Within r2SCAN+rVV10, 2-butyne adsorbed on α-cristobalite SiO2(101) with 4.9 single silanols per nm² (coverage 0.61 per nm², intact) (remark: this method missed its lab check) is found to have an adsorption energy (negative if bound) of -0.58 eV. AlMe2Cl adsorbed on Si(100)-(2×1), with one OH and one H on each dimer, and every OH on the same side of the row (coverage 0.85 per nm², intact) was studied in CCSD(T)-corrected RPA+rSE//r2SCAN+rVV10 (remark: not checked against measurements; counts from the monomer, though the vapour can be largely dimers), where its adsorption energy (negative if bound) equals -1.58 eV. Within HSE06-D3//r2SCAN+rVV10, ZnEt2 adsorbed on hydroxylated monoclinic HfO2(-111), with 2.3 terminal OH, 2.3 bridging OH and 2.3 H2O per nm² (coverage 0.76 per nm², intact) (remark: not checked against measurements) is found to have an adsorption energy (negative if bound) of -1.06 eV. Mo(acac)3 adsorbed on the Mo(110) surface (acac: acetylacetonate) was studied in RPBE//rev-vdW-DF2 (remark: the same calculation in rev-vdW-DF2 missed its lab check), where its adsorption energy (negative if bound) equals -1.99 eV and its formation energy (against Mo(s), CH4(g), H2O(g) and H2(g)) equals 16.33 eV. Within ωB97M-V//r2SCAN+rVV10, Sr(C5Me5)2 adsorbed on hydroxylated α-Al2O3(0001), with 15.3 bridging OH per nm² (coverage 0.73 per nm², intact) (remark: not checked against measurements) is found to have an adsorption energy (negative if bound) of -1.27 eV.